ε-Mn4N, In replacing Mn (12-fold site), 1 in 32
functional: optPBE-vdW
remark: doubtful: it includes the strain energy of another functional's geometry
substitution energy: -1.08 eV

cubic Y15PbN16 (space group Im-3m)
functional: HSE06 hybrid DFT
remark: doubtful
largest spin moment on one atom: 0.104 μB

rhombohedral BaSrMgPd (space group R3m)
functional: AM05
density of states within about 0.2 eV of the Fermi level: 0.576 states/eV per atom

orthorhombic Sr3MgIn (space group Cmcm), (010) surface, 11.0 Å film
functional: r2SCAN meta-GGA
mean distance to the nearest neighbour: 3.500 Å
distance between the film's outermost nuclei: 7.952 Å
shortest distance between two atoms: 3.476 Å

monoclinic W5Mo7 (space group C2/m)
functional: HSE12
density of states within about 0.4 eV of the Fermi level: 0.356 states/eV per atom

SrCaZnP2 (space group Cmc21), Ba substituting for Sr, 1 in 6
functional: r2SCAN meta-GGA
lattice constant a: 4.164 Å
lattice constant b: 16.32 Å
lattice constant c: 6.965 Å
mean distance from the doped site to its 5 nearest neighbours: 3.159 Å
change in volume per atom: 1.153 %

trigonal Ga4Al2P5As (space group P3m1), Si replacing Al (next to 3 As and 1 P), 1 in 6
functional: r2SCAN meta-GGA
lattice constant a: 3.872 Å
lattice constant c: 19.08 Å
mean distance from the doped site to its 4 nearest neighbours: 2.334 Å
change in volume per atom: -0.348 %

rhombohedral Ti5Si (space group R32), (10-10) surface, 7.2 Å film
functional: HSE06 hybrid DFT
work function: 3.29 eV

MgZr3Co2 (space group P4/mmm), (110) surface, 6.5 Å film
functional: HSE06 hybrid DFT
remark: doubtful
work function: 3.59 eV

tetragonal CrNi2 (space group I4/mmm), (001) surface, 5.3 Å film
functional: HSE06 hybrid DFT
density of states within about 0.2 eV of the Fermi level: 0.753 states/eV per atom

tetragonal RbAuO (space group I4/mmm)
functional: r2SCAN meta-GGA
volume: 24.1 Å³ per atom

monoclinic Ru4IrRh3Co2 (space group C2)
functional: DFT (PBEsol)
mean distance from Rh to its 12 nearest neighbours: 2.660 Å
mean distance from Ir to its 12 nearest neighbours: 2.660 Å